Calculated properties

Q: What does r²SCAN give for cubic La4Pd12Zn intermetallic (space group Im-3m)?
A: The modulus of rigidity is 33.6 GPa, the modulus of elasticity in tension is 92.2 GPa, the Poisson's ratio ν is 0.37, the mass density is 9.96 g/cm3, the bulk modulus under hydrostatic loading is 120 GPa and the universal anisotropy factor AU is 0.07.

Task: estimate the r2SCAN+rVV10 result for C22H24Er2O16 (space group P-1).
Answer: modulus of rigidity 10.8 GPa, modulus of elasticity in tension 29.3 GPa, Poisson's ratio ν 0.35, mass density 2.41 g/cm3, bulk modulus under hydrostatic loading 30.3 GPa and universal anisotropy factor AU 5.3